Computed values

## Ta13W3 [Amm2]
r2SCAN+rVV10 results
spectral width of the hyperbolic region: 0.00 eV
C*: 2
L* value: 73
a*: 1
b*: -1
minimum ħω_p over polarizations: 7.33 eV

## CuRhZr [No. 63]
DFT (r2SCAN) results
spectral width of the hyperbolic region: 0.00 eV
C*: 2
L* value: 78
a*: 1
b*: 1
minimum ħω_p over polarizations: 3.65 eV

## Sc5Sb4S [No. 87]
DFT (r2SCAN) results
spectral width of the hyperbolic region: 0.00 eV
C*: 0.0
L* value: 71
a*: 0.00
b*: 0.0
minimum ħω_p over polarizations: 3.08 eV

## beta-Ta2H
DFT (r2SCAN) results
spectral width of the hyperbolic region: 0.00 eV
C*: 1
L* value: 75.7
a*: -1
b*: 1
minimum ħω_p over polarizations: 5.79 eV

## GaSnBi [Pnma]
r2SCAN+rVV10 results
spectral width of the hyperbolic region: 0.00 eV
C*: 1
L* value: 91.6
a*: 0.00
b*: 0.0
minimum ħω_p over polarizations: 4.63 eV

## Ta5Ge3B [P63/mcm]
DFT (r2SCAN) results
spectral width of the hyperbolic region: 0.00 eV
C*: 4
L* value: 78.1
a*: 0.00
b*: 4
minimum ħω_p over polarizations: 3.41 eV

## ZrScN [No. 187]
DFT (r2SCAN) results
spectral width of the hyperbolic region: 0.00 eV
C*: 6
L* value: 77
a*: 0.00
b*: 6
minimum ħω_p over polarizations: 1.35 eV

## Al11Mn4 [No. 2]
DFT (r2SCAN) results
spectral width of the hyperbolic region: 0.00 eV
C*: 1
L* value: 77
a*: 1
b*: 0.0
minimum ħω_p over polarizations: 1.90 eV